Calculated properties

Q: What does r2SCAN meta-GGA give for the (001) surface of C2ReU [Pnma, no. 62] (terminated by C over U)?
A: The outer atoms move out from slab middle (C) is -0.24 Å.

Q: What does r2SCAN meta-GGA give for the (110) surface of α-Cl3Gd2N (terminated by a half layer of Cl over Cl, pattern: 1 of 2 that end so)?
A: The outer atoms move out from slab middle (Cl) is -0.23 Å.

Q: What does r2SCAN meta-GGA give for the (010) surface of LaO4Y [Cm, no. 8] (terminated by LaO4Y over LaO4Y)?
A: The outer atoms move out from slab middle (La) is 0.02 Å and the outer atoms move out from slab middle (Y) is -0.30 Å.

Task: estimate the r2SCAN meta-GGA result for the (010) surface of La2O6W [Pmn21, no. 31] (terminated by O over 2 O).
Answer: outer atoms move out from slab middle (O) 0.04 Å

Q: What does r2SCAN meta-GGA give for the (10-11) surface of nitratine (NaNO3) [R-3c] (ending in half a plane of NaO2 over NO)?
A: The outer atoms move out from slab middle (Na) is -0.16 Å.

Task: estimate the r2SCAN meta-GGA result for the (10-11) surface of CoNiSi4 [R-3m, no. 166] (terminated by a half layer of Ni over Si).
Answer: outer atoms move out from slab middle (Ni) -0.21 Å

Q: What does r2SCAN meta-GGA give for the (100) surface of LaFe2Al8 [Pbam] (ending in Al over 2 Al)?
A: The outer atoms move out from slab middle (Al) is -0.04 Å.

Q: What does r2SCAN meta-GGA give for the (110) surface of Bi2O2S [Pnnm, no. 58] (terminated by Bi over O)?
A: The outer atoms move out from slab middle (Bi) is -0.45 Å.

Task: estimate the r2SCAN meta-GGA result for the (10-12) surface of LaO6ScTe [P-31c, no. 163] (terminated by O over 2 O).
Answer: outer atoms move out from slab middle (O) -0.03 Å

Task: estimate the r2SCAN+rVV10 result for the (130) surface of HfSe3 [Cmcm] (ending in Se over Se and HfSe).
Answer: outer atoms move out from slab middle (Se) 0.02 Å

Task: estimate the r2SCAN meta-GGA result for the (100) surface of N2OZr8 [C2/m, no. 12] (terminated by Zr over Zr3N).
Answer: outer atoms move out from slab middle (Zr) -0.04 Å

Task: estimate the r2SCAN meta-GGA result for the (100) surface of zircon-type O4SiZr (terminated by O over ZrSiO2).
Answer: outer atoms move out from slab middle (O) -0.06 Å

Task: estimate the r2SCAN meta-GGA result for the (010) surface of Ca3Ga5 [Cmcm] (ending in 2 Ca over 2 Ga).
Answer: outer atoms move out from slab middle (Ca) 0.05 Å

Task: estimate the r2SCAN+rVV10 result for the (0001) surface of Ba3Bi2S4Te2 [R-3m, no. 166] (terminated by Te over Bi).
Answer: outer atoms move out from slab middle (Te) 0.00 Å

Task: estimate the r2SCAN meta-GGA result for the (110) surface of L12 Co3Ti [Pm-3m, no. 221] (terminated by a half layer of Co over TiCo).
Answer: outer atoms move out from slab middle (Co) -0.27 Å

Task: estimate the r2SCAN meta-GGA result for the (010) surface of α-FeP4 (terminated by a half layer of Fe over 2 P, 2 P and Fe).
Answer: outer atoms move out from slab middle (Fe) -1.11 Å

Q: What does r2SCAN meta-GGA give for the (001) surface of Na2PdCl4 [P4/ncc] (ending in PdCl4 over 4 Na)?
A: The outer atoms move out from slab middle (Cl) is -0.01 Å and the outer atoms move out from slab middle (Pd) is -0.05 Å.

Q: What does r2SCAN+rVV10 give for the (100) surface of C9H9ClCuN5 [P-1, no. 2] (terminated by H (out of CNH) over C (out of CH), 2 H (out of C2H3), C2H (out of C2H3), H (out of CH), C, CN (out of CNH) and N)?
A: The outer atoms move out from slab middle (H) is -0.41 Å.

Q: What does r2SCAN meta-GGA give for the (010) surface of O9Pb3Ti2Zr [Pmm2, no. 25] (terminated by a half layer of PbO over TiO2, PbO and ZrO2)?
A: The outer atoms move out from slab middle (Pb) is -0.12 Å and the outer atoms move out from slab middle (O) is -0.16 Å.

Task: estimate the r2SCAN meta-GGA result for the (100) surface of Au3BaGe [P4/nmm, no. 129] (terminated by a half layer of BaAuGe over 2 Au).
Answer: outer atoms move out from slab middle (Ba) -0.12 Å, outer atoms move out from slab middle (Ge) -0.01 Å and outer atoms move out from slab middle (Au) -0.33 Å

Task: estimate the r2SCAN+rVV10 result for the (100) surface of AlBa2LaTe5 [Cmc21, no. 36] (terminated by a half layer of AlBa2LaTe5 over AlBa2LaTe5).
Answer: outer atoms move out from slab middle (Al) -0.57 Å, outer atoms move out from slab middle (Ba) -0.19 Å and outer atoms move out from slab middle (La) -0.28 Å

Task: estimate the r2SCAN meta-GGA result for the (010) surface of GdPd2Si [Pnma, no. 62] (terminated by Pd over GdSi).
Answer: outer atoms move out from slab middle (Pd) -0.15 Å

Q: What does r2SCAN meta-GGA give for the (110) surface of LiO6ScSi2 [C2/c, no. 15] (terminated by O over Sc)?
A: The outer atoms move out from slab middle (O) is 0.11 Å.

Q: What does r2SCAN meta-GGA give for the (10-10) surface of Y3NiAl3Ge2 [P-62m] (ending in Y over Ge)?
A: The outer atoms move out from slab middle (Y) is -0.08 Å.